DFT results

Pd<sub>4</sub>Fe(110) surface in I4/m, No. 87, d<sub>slab</sub> = 8.6 Å
functional: DFT (PBEsol)
mean distance to the nearest neighbour: 2.626 Å
distance between the film's outermost nuclei: 7.446 Å
shortest distance between two atoms: 2.603 Å

ZrNiCuAl in F-43m, (110) surface, 6.5 Å film
functional: r2SCAN meta-GGA
mean distance to the nearest neighbour: 2.563 Å
distance between the film's outermost nuclei: 4.510 Å
shortest distance between two atoms: 2.511 Å

AlPtCaSr(11-20) surface in R3m, No. 160, d<sub>slab</sub> = 8.6 Å
functional: r2SCAN meta-GGA
mean distance to the nearest neighbour: 2.724 Å
distance between the film's outermost nuclei: 6.874 Å
shortest distance between two atoms: 2.402 Å

InSbTe<sub>2</sub>(10-10) surface in R-3m, No. 166, d<sub>slab</sub> = 6.4 Å
functional: DFT (PBEsol)
mean distance to the nearest neighbour: 2.928 Å
distance between the film's outermost nuclei: 7.132 Å
shortest distance between two atoms: 2.714 Å

CaFeSn3 in I4mm, (100) surface, 4.7 Å film
functional: DFT (PBEsol)
mean distance to the nearest neighbour: 2.672 Å
distance between the film's outermost nuclei: 3.606 Å
shortest distance between two atoms: 2.518 Å

CrFe2Al in P4/mmm, (110) surface, 7.8 Å film
functional: DFT (PBEsol)
remark: doubtful
mean distance to the nearest neighbour: 2.344 Å
distance between the film's outermost nuclei: 6.340 Å
shortest distance between two atoms: 2.244 Å

HgCd<sub>2</sub>S<sub>3</sub>(11-20) surface in P3m1, No. 156, d<sub>slab</sub> = 4.1 Å
functional: r2SCAN meta-GGA
mean distance to the nearest neighbour: 2.465 Å
distance between the film's outermost nuclei: 2.504 Å
shortest distance between two atoms: 2.457 Å

Ag2SiSeTe2 in Cmc21, (010) surface, 7.4 Å film
functional: HSE06 hybrid DFT
mean distance to the nearest neighbour: 2.480 Å
distance between the film's outermost nuclei: 4.825 Å
shortest distance between two atoms: 2.154 Å

Au<sub>5</sub>Y<sub>4</sub>La, (110)-oriented slab, approximately 10 Å thick, with Ni on the outermost Au sites
functional: DFT (PBEsol)
mean distance to the nearest neighbour: 2.778 Å
height between the outermost atoms: 7.809 Å
distance from a replaced site to the nearest atom of the rest of the film: 2.674 Å

FeMn<sub>4</sub>Ta<sub>5</sub>(110) surface in P4/mmm, No. 123, d<sub>slab</sub> = 8.6 Å
functional: DFT (PBEsol)
mean distance to the nearest neighbour: 2.540 Å
distance between the film's outermost nuclei: 6.467 Å
shortest distance between two atoms: 2.436 Å

Mn<sub>3</sub>Sc<sub>2</sub>Ge(10-10) surface in P6<sub>3</sub>/mmc, No. 194, d<sub>slab</sub> = 12.7 Å
functional: DFT (PBEsol)
mean distance to the nearest neighbour: 2.450 Å
distance between the film's outermost nuclei: 11.45 Å
shortest distance between two atoms: 2.016 Å

Ga2AlBAs4 in Cm, (010) surface, 3.8 Å film
functional: HSE06 hybrid DFT
mean distance to the nearest neighbour: 2.204 Å
distance between the film's outermost nuclei: 3.063 Å
shortest distance between two atoms: 1.981 Å

Ti3Ta2Ru4Co in P4mm, (110) surface, 8.6 Å film
functional: r2SCAN meta-GGA
mean distance to the nearest neighbour: 2.558 Å
distance between the film's outermost nuclei: 6.839 Å
shortest distance between two atoms: 2.307 Å

AlGa<sub>2</sub>CuSr(100) surface in I-4m2, No. 119, d<sub>slab</sub> = 4.2 Å
functional: r2SCAN meta-GGA
mean distance to the nearest neighbour: 2.583 Å
distance between the film's outermost nuclei: 2.468 Å
shortest distance between two atoms: 2.400 Å

YPd4Sb2 in P42/mnm, (001) surface, 10.8 Å film
functional: r2SCAN meta-GGA
mean distance to the nearest neighbour: 2.708 Å
distance between the film's outermost nuclei: 8.915 Å
shortest distance between two atoms: 2.593 Å

Bi<sub>2</sub>PtSr<sub>6</sub>(10-10) surface in P-62m, No. 189, d<sub>slab</sub> = 15.2 Å
functional: r2SCAN meta-GGA
mean distance to the nearest neighbour: 3.285 Å
distance between the film's outermost nuclei: 14.10 Å
shortest distance between two atoms: 3.140 Å

InNb<sub>4</sub>C<sub>2</sub>P(11-20) surface in P-6m2, No. 187, d<sub>slab</sub> = 4.8 Å
functional: r2SCAN meta-GGA
mean distance to the nearest neighbour: 2.266 Å
distance between the film's outermost nuclei: 3.877 Å
shortest distance between two atoms: 2.072 Å

Co<sub>2</sub>PrB<sub>2</sub>(101) surface in I4/mmm, No. 139, d<sub>slab</sub> = 6.6 Å
functional: DFT (PBEsol)
mean distance to the nearest neighbour: 2.097 Å
distance between the film's outermost nuclei: 4.980 Å
shortest distance between two atoms: 1.896 Å

Ca<sub>2</sub>SrN<sub>2</sub>(11-20) surface in P-3m1, No. 164, d<sub>slab</sub> = 9.8 Å
functional: HSE06 hybrid DFT
mean distance to the nearest neighbour: 2.380 Å
distance between the film's outermost nuclei: 8.163 Å
shortest distance between two atoms: 2.269 Å

body-centered tetragonal Ga(101) surface, d<sub>slab</sub> = 9.5 Å
functional: r2SCAN meta-GGA
mean distance to the nearest neighbour: 2.787 Å
distance between the film's outermost nuclei: 6.823 Å
shortest distance between two atoms: 2.764 Å

Rb2LiVS4 in Fddd, (010) surface, 16.3 Å film
functional: HSE06 hybrid DFT
mean distance to the nearest neighbour: 2.460 Å
distance between the film's outermost nuclei: 15.42 Å
shortest distance between two atoms: 2.113 Å

Ta8Ir in I4/mmm, (110) surface, 6.8 Å film
functional: r2SCAN meta-GGA
mean distance to the nearest neighbour: 2.780 Å
distance between the film's outermost nuclei: 4.492 Å
shortest distance between two atoms: 2.753 Å

AgNbZr<sub>2</sub>, (110)-oriented slab, approximately 7 Å thick, with Li on the outermost Ag sites
functional: DFT (PBEsol)
mean distance to the nearest neighbour: 2.839 Å
height between the outermost atoms: 5.274 Å
distance from a replaced site to the nearest atom of the rest of the film: 3.060 Å

Rh<sub>2</sub>CrTe<sub>4</sub>(110) surface in C2/m, No. 12, d<sub>slab</sub> = 11.3 Å
functional: DFT (PBEsol)
mean distance to the nearest neighbour: 2.600 Å
distance between the film's outermost nuclei: 10.17 Å
shortest distance between two atoms: 2.528 Å

PtCaBa(001) surface in P4/nmm, No. 129, d<sub>slab</sub> = 16.1 Å
functional: r2SCAN meta-GGA
mean distance to the nearest neighbour: 3.140 Å
distance between the film's outermost nuclei: 14.31 Å
shortest distance between two atoms: 2.925 Å

Ti<sub>3</sub>HfC<sub>2</sub>N<sub>2</sub>(110) surface in P4mm, No. 99, d<sub>slab</sub> = 10.9 Å
functional: r2SCAN meta-GGA
mean distance to the nearest neighbour: 2.086 Å
distance between the film's outermost nuclei: 9.025 Å
shortest distance between two atoms: 1.975 Å

CoPdSi in P4/nmm, (100) surface, 14.0 Å film
functional: r2SCAN meta-GGA
mean distance to the nearest neighbour: 2.293 Å
distance between the film's outermost nuclei: 12.59 Å
shortest distance between two atoms: 2.214 Å

CrNi5 in P-62m, (10-10) surface, 11.0 Å film
functional: DFT (PBEsol)
mean distance to the nearest neighbour: 2.413 Å
distance between the film's outermost nuclei: 9.758 Å
shortest distance between two atoms: 2.389 Å

ZnCo<sub>2</sub>Y<sub>3</sub>(110) surface in P4/mmm, No. 123, d<sub>slab</sub> = 4.7 Å
functional: DFT (PBEsol)
mean distance to the nearest neighbour: 2.523 Å
distance between the film's outermost nuclei: 2.796 Å
shortest distance between two atoms: 2.419 Å

PdYMg(10-10) surface in P-62m, No. 189, d<sub>slab</sub> = 12.8 Å
functional: r2SCAN meta-GGA
mean distance to the nearest neighbour: 2.812 Å
distance between the film's outermost nuclei: 11.38 Å
shortest distance between two atoms: 2.703 Å

GaBiO<sub>3</sub>(010) surface in Pmc2<sub>1</sub>, No. 26, d<sub>slab</sub> = 5.9 Å
functional: HSE06 hybrid DFT
mean distance to the nearest neighbour: 1.958 Å
distance between the film's outermost nuclei: 4.465 Å
shortest distance between two atoms: 1.830 Å

CuNi<sub>2</sub>Ti(110) surface in P4/mmm, No. 123, d<sub>slab</sub> = 10.7 Å
functional: r2SCAN meta-GGA
mean distance to the nearest neighbour: 2.441 Å
distance between the film's outermost nuclei: 8.702 Å
shortest distance between two atoms: 2.374 Å